Simulation summary

crystal & symmetry & case & functional & remark & result & observed \\
\hline
wurtzite CdS & P63mc & - & r2SCAN0 & - & theoretical smallest valence-to-conduction band gap at the same k-point 3.086 eV & band gap = 2.45 eV (wurtzite) \\
AuBiCu$_2$ & F$\bar{4}$3m & - & PBEsol & - & ΔH$_f$ 0.29 eV atom⁻¹ & - \\
BaCl$_2$ & P$\bar{6}$2m & - & PBE & - & CBM effective mass 0.61 mₑ & - \\
CrMoN$_2$ & P$\bar{3}$m1 & - & PET-OMat-S (machine-learned potential) & - & mean atomic volume 9.3 Å^3/atom & - \\
LaPbAlNbO6 & F-43m & at 20 GPa & r2SCAN & - & density of states within about 0.2 eV of the Fermi energy 0.474 states/eV per atom & - \\
ordered InSe$_{0.5}$S$_{0.5}$ & - & freestanding sheet & PBEsol & doubtful & ionization potential (IP) 6.21 eV & - \\
F$_3$HgMg & Pm$\bar{3}$m & - & AM05+U & - & mean atomic volume 12.9 Å^3/atom & - \\
O$_6$Si$_2$Ti & C2 & - & PBEsol & - & mean atomic volume 14.8 Å^3/atom & - \\